DFT results

Formula; Symmetry; Case; Functional; Remark; Result
ZrSiC2; P3m1; (11-20) surface, 5.0 Å film; LDA; doubtful: it includes the strain energy of another functional's geometry; surface energy 1.98 J/m²
BiPO4; Cmcm; (001) surface, 10.8 Å film; LDA; -; electron affinity 3.88 eV
Li2HOI (001) surface; Pnma, #62; 6.6 Å thick film; r2SCAN; -; theoretical band gap 4.56 eV
AlInGa2Cu2O8; Pm, #6; -; PBEsol; -; net moment 0.12 μB per atom